Calculated properties

With GGA-PBEsol, we obtain for HfSi2N4 (space group P21/m) an average distance from Hf to its 4 nearest neighbors of 2.042 angstrom.